Computed values

r2SCAN+rVV10 with HSE06 band edges gives the Pm-3n V3Sb(110)/Pm-3m PbTiO3(110) interface (remark: this method failed a lab check: a barrier's change between two metals on one substrate) an electron barrier of 0.33 eV and a hole barrier of 2.37 eV.